Computed values

Formula & Case & Functional & Remark & Dissociation energy at 0 K [eV] \\
\hline
the gas-phase dissociation SiF3(OAc)⁺ → SiF2(OAc) + F⁺ & - & ωB97M-V//ωB97X-D3(BJ) & not checked against measurements & 13.74 \\
the gas-phase dissociation Ga(SiMe3)Cl2⁻ → Ga(SiMe3)Cl + Cl⁻ & - & ωB97M-V//ωB97X-D3(BJ) & not checked against measurements & 1.92 \\
gas-phase dissociation SiH2(NHtBu)⁺ → SiH(NHtBu) + H⁺ & - & ωB97M-V//ωB97X-D3(BJ) & not checked against measurements & 9.37 \\
the gas-phase dissociation ZrF2(NH2)⁺ → ZrF(NH2)⁺ + F & - & ωB97M-V//ωB97X-D3(BJ) & not checked against measurements & 6.41 \\
gas-phase dissociation Mg(vinyl)Cl⁺ → Mg(vinyl) + Cl⁺ & - & ωB97M-V//ωB97X-D3(BJ) & not checked against measurements & 8.94 \\
loss of F⁻ from gaseous RhF⁻ leaving a neutral Rh atom & - & ωB97M-V//ωB97X-D3(BJ) & not checked against measurements; a ground state's spin is unsure; an atom's spin-orbit lowering may be too small & 1.98 \\
gas-phase dissociation HfCpBr⁺ → HfCp + Br⁺ & - & ωB97M-V//ωB97X-D3(BJ) & not checked against measurements & 9.93 \\
fragmentation pathway [CHF$_{2}$CHF]⁺ → C$_{2}$HF$_{3}$ + [H]⁺ (gas phase) & parent molecule: 1,2,2-trifluoroethyl radical & ωB97M-V//ωB97X-D3(BJ) & not checked against measurements & 6.10 \\
the gas-phase dissociation Si(SiH3)F3⁺ → Si(SiH3)F2⁺ + F & - & ωB97M-V//ωB97X-D3(BJ) & not checked against measurements & 3.55 \\
gas-phase dissociation SiMe2⁻ → SiMe + CH3⁻ & - & ωB97M-V//ωB97X-D3(BJ) & not checked against measurements & 3.49 \\
gas-phase dissociation FeCpH(CO)2⁺ → FeCpH(CO)⁺ (rearranged) + CO & - & ωB97M-V//ωB97X-D3(BJ) & not checked against measurements & 0.99 \\
gas-phase reaction Rh(OH)⁻ → Rh⁻ + OH & - & ωB97M-V//ωB97X-D3(BJ) & not checked against measurements; a ground state's spin is unsure; spin-contaminated; an atom's spin-orbit lowering may be too small & 3.15 \\
gas-phase dissociation Ir(MeCp)(cod)⁺ → Ir(cod)⁺ + MeCp & cod: 1,5-cyclooctadiene & ωB97M-V//ωB97X-D3(BJ) & not checked against measurements & 4.32 \\
dissociation of BOI⁻ into BO and I⁻ in the gas phase & - & ωB97M-V//ωB97X-D3(BJ) & not checked against measurements & 1.40 \\
gas-phase dissociation HNEtMe⁺ → C2H5⁺ + NHMe & parent molecule: ethylmethylamine & ωB97M-V//ωB97X-D3(BJ) & not checked against measurements & 3.38 \\
gas-phase dissociation nHexNH2⁺ → CH3CH2CH2CH2CH2CH2⁺ (rearranged) + NH2 & parent molecule: hexylamine & ωB97M-V//ωB97X-D3(BJ) & not checked against measurements & 1.87 \\
gas-phase dissociation YCl2(OEt)⁻ → YCl2 + OEt⁻ & - & ωB97M-V//ωB97X-D3(BJ) & not checked against measurements & 4.49 \\
dissociation of CFBr⁻ into CBr and F⁻ in the gas phase & - & ωB97M-V//ωB97X-D3(BJ) & not checked against measurements & 3.00 \\
gas-phase dissociation PHEt⁺ (rearranged) → PEt + H⁺ & - & ωB97M-V//ωB97X-D3(BJ) & not checked against measurements & 8.90 \\
the gas-phase dissociation (CF3CO)2O⁻ → CF3C(O)OC(O)CF2⁻ + F & parent molecule: trifluoroacetic anhydride & ωB97M-V//ωB97X-D3(BJ) & not checked against measurements & 3.49 \\
gas-phase dissociation LaH(vinyl)2⁺ (rearranged) → LaH(vinyl)⁺ + C2H3 & - & ωB97M-V//ωB97X-D3(BJ) & not checked against measurements & 3.55 \\
gas-phase dissociation TaF4(OiPr)⁺ → TaF3(OiPr)⁺ + F & - & ωB97M-V//ωB97X-D3(BJ) & not checked against measurements & 2.31 \\
gas-phase fragmentation of precursor ion TaCl$_{4}$(O$_{2}$CH)⁺ to product ion TaCl$_{4}$⁺ and neutral O$_{2}$CH & - & ωB97M-V//ωB97X-D3(BJ) & not checked against measurements & 1.22 \\
gas-phase dissociation AlCl2(dmae)⁻ → AlCl(dmae) + Cl⁻ & dmae: 2-dimethylaminoethoxo & ωB97M-V//ωB97X-D3(BJ) & not checked against measurements; the ion is at best metastable; a dipole-bound anion wouldn't show in this basis & 1.42 \\
gas-phase dissociation OsMe2⁺ → OsMe⁺ + CH3 & - & ωB97M-V//ωB97X-D3(BJ) & not checked against measurements & 3.04 \\
gas-phase dissociation GaCl(OEt)⁻ → GaCl⁻ + OEt & - & ωB97M-V//ωB97X-D3(BJ) & not checked against measurements; a structure keeps a stray imaginary mode & 3.94 \\
gas-phase fragmentation of precursor ion AlCl(NCO)⁺ to product ion AlCl⁺ and neutral NCO & - & ωB97M-V//ωB97X-D3(BJ) & not checked against measurements & 4.65 \\
fragmentation [GaF]⁺ → [Ga]⁺ + F (gas phase) & - & ωB97M-V//ωB97X-D3(BJ) & not checked against measurements & 1.26 \\
gas-phase dissociation Ti(CH2SiMe3)Cl3⁻ → Ti(CH2SiMe3)Cl2⁻ + Cl & - & ωB97M-V//ωB97X-D3(BJ) & not checked against measurements & 4.81 \\
gas-phase dissociation ZnMe(OPh)⁺ → ZnMe + OPh⁺ & - & ωB97M-V//ωB97X-D3(BJ) & not checked against measurements & 4.18 \\
fragmentation of gaseous LaBr$_{2}$(NH$_{2}$)⁺ to LaBr(NH$_{2}$)⁺ and a neutral Br atom & - & ωB97M-V//ωB97X-D3(BJ) & not checked against measurements & 1.39 \\
gas-phase dissociation MoCpH2⁻ → MoCpH⁻ + H & - & ωB97M-V//ωB97X-D3(BJ) & not checked against measurements & 3.08 \\